AgCuF6 (P312) (+2.4% shear strain between [11-20] and [1-100]) was studied in GGA-PBEsol, where its lowest zone-center optical phonon frequency (negative if imaginary) equals 131.7 cm^-1.
MgAg2SiSe4 (I-42m) (+1.5% uniaxial strain along [001]) was studied in r2SCAN meta-GGA, where its elastic strain energy equals 0.580 meV atom⁻¹ and its longitudinal stress in uniaxial tension (+) or compression (−) equals 0.501 GPa.